DFT results

formula, space group, system, theory, remark, result, experiment
Pb₄S₂SeTe, Pm, "chlorine on the sulfur site (Cl(S)) (site 1 of 2), substituted fraction x = 1/8", HSE06, -, theoretical width of the largest electronic gap close to EF 0.576 eV; theoretical energy gap between occupied and unoccupied states 0.000 eV, -
1T-TaS₂, -, "selenium on the tantalum site (Se(Ta)), substituted fraction x = 1/9", HSE06+D3(BJ), -, D(E) averaged from about 0.4 eV below to about 0.4 eV above EF 0.267 states/eV per atom, -
ScAgGa, P31m, "platinum on the silver site (Pt(Ag)) (next to 3 Ga and 6 Sc), substituted fraction x = 1/9", HSE06, -, D(E) averaged from about 0.4 eV below to about 0.4 eV above EF 0.290 states/eV per atom, -
CaYAuSeTe₂, Cmcm, -, LC-ωPBE, -, theoretical width of the largest electronic gap close to EF 5.693 eV; theoretical energy gap between occupied and unoccupied states 5.693 eV, -
trirutile-type MgBi₂O₆(001), -, 4.9 Å thick layer, PBEsol+D3(BJ), -, ionisation energy 6.42 eV, -
In₄NAs₂Sb, R3m, "neutral nitrogen-on-arsenic antisite (N(As)) (site 1 of 2), 32 atoms per supercell", r2SCAN, -, D(E) averaged from about 0.4 eV below to about 0.4 eV above EF 0.134 states/eV per atom, -
MgScCuZn, F4̄3m, -, vdW-DF2, -, D(E) averaged from about 0.4 eV below to about 0.4 eV above EF 0.524 states/eV per atom, -
Ti₃Bi(101), I4/mcm, 11.8 Å thick layer, LDA, -, D(E) averaged from about 0.2 eV below to about 0.2 eV above EF 1.196 states/eV per atom, -
tetragonal perovskite SrHfO₃, -, "ruthenium on the hafnium site (Ru(Hf)), substituted fraction x = 1/6", B1WC, -, theoretical energy gap between occupied and unoccupied states 0.000 eV; total spin moment per cell 2 Bohr magnetons; maximum site-projected spin moment 1.481 Bohr magnetons, -
Mn3CuIn4, I4/mmm, -, BEEF-vdW, not the ground state, D(E) averaged from about 0.4 eV below to about 0.4 eV above EF 0.617 states/eV per atom; spin polarization ratio near the Fermi energy -38.20 %; maximum site-projected spin moment 3.369 Bohr magnetons, -
MgLa3Ce3Sn, P-4m2, -, PBEsol, -, formation energy from the elements -0.13 eV per atom, -
RbKNaSb, P3̄m1, -, MS1, doubtful: it includes the strain energy of another functional's geometry, formation energy from the elements -0.44 eV per atom, -
RbBaBr₃(100), Pmmn, 12.2 Å thick layer, r2SCAN, -, electron affinity (EA) 1.05 eV, -
Mg₂Ga₂Al₃, C2/m, "silicon on the gallium site (Si(Ga)), substituted fraction x = 1/8", PBEsol, -, D(E) averaged from about 0.4 eV below to about 0.4 eV above EF 0.303 states/eV per atom, -
AgGaOS(001), P2₁/c, 8.7 Å thick layer, r2SCAN, -, ionisation energy 6.38 eV, -
ZrI2Cl, Ama2, "Hf substituting for Zr, 1 in 8", HSE06+D3(BJ), -, substitutional energy 0.28 eV, -
Sc₂Ni₂O₇, Fd3̄m, "cobalt on the nickel site (Co(Ni)), substituted fraction x = 1/8", N12, doubtful, theoretical width of the largest electronic gap close to EF 0.227 eV, -
Mg₂Ag₃In, Cmmm, "neutral hydrogen interstitial (Hᵢ), 36 atoms per supercell", r²SCAN+SOC, -, D(E) averaged from about 0.4 eV below to about 0.4 eV above EF 0.203 states/eV per atom, -
Ti2CrIr, Fm-3m, "(110) surface, 8.6 Å film", LDA, -, D(E) averaged from about 0.2 eV below to about 0.2 eV above EF 1.026 states/eV per atom; spin polarization ratio near the Fermi energy -19.12 %; maximum site-projected spin moment 3.150 Bohr magnetons, -
Mg₃Y₄Bi(112̄0), R3̄m, 8.0 Å thick layer, HSE06, -, work function φ 3.64 eV, -
Na₂PtS₂(100), Immm, 10.6 Å thick layer, HSE06, doubtful, work function φ 4.35 eV, -
Mg₅Rh₆Bi, C2/m, -, r²SCAN+D3(BJ), -, D(E) averaged from about 0.4 eV below to about 0.4 eV above EF 0.334 states/eV per atom, -
Cu₂ZnSiS₄, Pmn2₁, "gallium on the silicon site (Ga(Si)), substituted fraction x = 1/4", HSE06, -, theoretical width of the largest electronic gap close to EF 2.519 eV; theoretical energy gap between occupied and unoccupied states 0.000 eV, "undoped Cu2ZnSiS4 (orthorhombic, wurtzite-derived, Pmn21): band gap = 3.04 eV"
Cd₄AlGa₃Bi₄Te₄, R3m, -, BEEF-vdW, doubtful: it includes the strain energy of another functional's geometry, mixing enthalpy with respect to R3m CdGaBiTe and R3m CdAlBiTe 0.608 meV atom⁻¹, -